First-principles data

At the r²SCAN+rVV10 level, tetragonal BST50 (100) [perovskite (110)] on cubic strontium fluoride (110) shows an interface separation energy of 0.767 J/m2, a minimum interfacial distance of 2.39 Å and an interfacial dipole shift of 1.37 eV.
According to r²SCAN+rVV10, α-Ti₃SiC₂ (0001) on orthorhombic magnesium heptaboride (001) (remark: this method failed a lab check: work of separation) has an interface separation energy of 3.87 J/m2.
According to r²SCAN+rVV10, cubic zinc selenide (110) on rhombohedral KNdS₂ (101̄4) has an interface separation energy of 0.548 J/m2, a minimum interfacial distance of 2.41 Å and an interfacial dipole shift of 1.39 eV.
According to r²SCAN+rVV10, R-3m KLuS2(0001) on P63/mmc WSe2(0001) has an interface separation energy of 0.281 J/m2, a minimum interfacial distance of 3.27 Å and an interfacial dipole shift of -2.54 eV.
At the r²SCAN+rVV10 level, columbite magnesium niobate (100) on orthorhombic AlGaN₂ (100) [wurtzite (11-20)] shows an interface separation energy of 1.76 J/m2, a minimum interfacial distance of 1.96 Å and an interfacial dipole shift of -3.23 eV.
At the r²SCAN+rVV10 level, orthorhombic Pd₃B (001) on C49 zirconium disilicide (001) shows an interface separation energy of 3.30 J/m2, a minimum interfacial distance of 2.13 Å and a work function of Pd₃B minus that of ZrSi₂ of 0.565 eV.
At the r²SCAN+rVV10 level, hexagonal magnesium (0001) on monoclinic Sr₂Ru₃O₁₀ (100) shows an interface separation energy of 4.18 J/m2, a minimum interfacial distance of 1.89 Å and a work function of Mg minus that of Sr₂Ru₃O₁₀ of -0.252 eV.
According to r²SCAN+rVV10, P63/mmc Ti2AlC(0001) on I4/mmm Th2N2Te(103) (remark: this method failed a lab check: work of separation) has an interface separation energy of 2.37 J/m2.
At the r²SCAN+rVV10 level, cubic titanium carbide (100) on α-Mg₃Sb₂ (101̄1) (remark: this method failed a lab check: work of separation) shows an interface separation energy of 0.842 J/m2.
According to r²SCAN+rVV10, tetragonal calcium peroxide (001) on tetragonal germanium dioxide (100) has an interface separation energy of 0.270 J/m2, a minimum interfacial distance of 2.65 Å and an interfacial dipole shift of -0.126 eV.
According to r²SCAN+rVV10, chalcopyrite copper aluminum ditelluride (110) on rhombohedral antimony telluride (0001) has an interface separation energy of 0.182 J/m2, a minimum interfacial distance of 2.90 Å and an interfacial dipole shift of 0.447 eV.
According to r²SCAN+rVV10, fcc palladium (100) on tetragonal lithium hydroxide (001) (remark: this method failed a lab check: work of separation) has an interface separation energy of 0.512 J/m2.
According to r²SCAN+rVV10, cubic barium oxide (100) on orthorhombic barium titanate (100) has an interface separation energy of 3.10 J/m2, a minimum interfacial distance of 1.94 Å and an interfacial dipole shift of -3.05 eV.
According to r²SCAN+rVV10, cubic strontium telluride (100) on hexagonal molybdenum ditelluride (0001) has an interface separation energy of 0.311 J/m2, a minimum interfacial distance of 3.71 Å and an interfacial dipole shift of -0.186 eV.
According to r²SCAN+rVV10, Fd-3m ScNi2(100) on P42/mnm SnO2(100) (remark: this method failed a lab check: work of separation) has an interface separation energy of 3.79 J/m2.
According to r²SCAN+rVV10, tetragonal zirconium silicon selenide (001) on tetragonal zinc tin arsenide (100) (remark: this method failed a lab check: work of separation) has an interface separation energy of 0.207 J/m2.
At the r²SCAN+rVV10 level, P63mc MgTe(10-10) on P63mc CdS(11-20) shows an interface separation energy of 0.575 J/m2, a minimum interfacial distance of 2.44 Å and an interfacial dipole shift of 0.110 eV.
According to r²SCAN+rVV10, cubic zinc sulfide (110) on rock-salt magnesium oxide (100) has an interface separation energy of 0.312 J/m2, a minimum interfacial distance of 2.88 Å and an interfacial dipole shift of 0.228 eV.
According to r²SCAN+rVV10, tetragonal barium molybdate (112) on rhombohedral Ba₃W₂O₉ (112̄3) has an interface separation energy of 0.804 J/m2, a minimum interfacial distance of 2.15 Å and an interfacial dipole shift of -0.0240 eV.
According to r²SCAN+rVV10, β-Mo₂N (001) on orthorhombic nickel monosilicide (111) has an interface separation energy of 3.38 J/m2, a minimum interfacial distance of 1.85 Å and a work function of Mo₂N minus that of NiSi of -0.930 eV.
At the r²SCAN+rVV10 level, F-43m GaP(110) on Fdd2 Au2O3(010), fit 3 shows an interface separation energy of 2.24 J/m2, a minimum interfacial distance of 1.60 Å and an interfacial dipole shift of -1.19 eV.
At the r²SCAN+rVV10 level, hexagonal magnesium diboride (101̄1) on rutile ruthenium dioxide (110) shows an interface separation energy of 3.28 J/m2, a minimum interfacial distance of 1.40 Å and a work function of MgB₂ minus that of RuO₂ of -1.93 eV.
At the r²SCAN+rVV10 level, a stack of two BaSb₂F₁₂ monolayers shows a separation work of 0.277 J/m2, an interlayer shear force constant per unit area of 26.0 GPa/nm and a vertical gap between the layers' outermost atomic centres of 0.731 Å.
At the r²SCAN+rVV10 level, cubic LaMg₂ (111) on orthorhombic hafnium disilicide (010), coincidence cell 2 shows an interface separation energy of 2.86 J/m2, a minimum interfacial distance of 2.68 Å and a work function of LaMg₂ minus that of HfSi₂ of -2.30 eV.